Calculated properties

Ba4Bi2S (C2/m), (100) surface, 12.3 Å film
functional: r2SCAN+SOC
E$_{vac}$ − E$_{VBM}$: 2.08 eV

PbK$_2$SSe(010) surface (No. 11), 10.8 Å film
functional: LDA
E$_{vac}$ − E$_{VBM}$: 4.26 eV

SnAg$_2$BeS$_4$(100) surface (No. 82), 5.6 Å film
functional: r²SCAN
E$_{vac}$ − E$_{VBM}$: 5.82 eV

CuNiSbS3 (P212121), (010) surface, 3.7 Å film
functional: r2SCAN+SOC
E$_{vac}$ − E$_{VBM}$: 5.33 eV

ordered Sn$_{0.5}$Ge$_{0.5}$Te (No. 26), 2D sheet, 3 layers
functional: rVV10
remark: doubtful
E$_{vac}$ − E$_{VBM}$: 3.96 eV

CdMg$_2$Se$_2$Te(100) surface (No. 36), 13.0 Å film
functional: HLE16
E$_{vac}$ − E$_{VBM}$: 7.17 eV

Bi$_2$SSe$_2$ (No. 160), 2D sheet, 3 layers
functional: LDA
remark: doubtful
E$_{vac}$ − E$_{VBM}$: 6.42 eV

SrBaLi$_2$Sb$_2$(11$\bar{2}$0) surface (No. 164), 9.7 Å film
functional: HISS
E$_{vac}$ − E$_{VBM}$: 3.76 eV

Al$_2$BP$_2$As(11$\bar{2}$0) surface (No. 156), 3.7 Å film
functional: LDA
E$_{vac}$ − E$_{VBM}$: 5.80 eV

Mo5S6Se4 (Cm), sheet, 1 layer
functional: HISS
E$_{vac}$ − E$_{VBM}$: 6.26 eV

MgKRbH$_4$(100) surface (No. 107), 10.1 Å film
functional: PBEsol+D3(BJ)
E$_{vac}$ − E$_{VBM}$: 3.48 eV

lead cyanamide (PbCN$_2$) (No. 62), 2D sheet, 1 layer
functional: MS1
E$_{vac}$ − E$_{VBM}$: 4.45 eV

CdSbP(100) surface (No. 5), 4.4 Å film
functional: HSE
E$_{vac}$ − E$_{VBM}$: 4.85 eV

Ca2CdI6 (C2/m), sheet, 3 layers
functional: LDA
E$_{vac}$ − E$_{VBM}$: 6.78 eV

CuLi$_5$O$_4$(100) surface (No. 2), 9.9 Å film
functional: PBEsol+U+D3(BJ)
E$_{vac}$ − E$_{VBM}$: 4.44 eV

PbB2Se4 (I422), (100) surface, 14.8 Å film
functional: TASK
E$_{vac}$ − E$_{VBM}$: 5.81 eV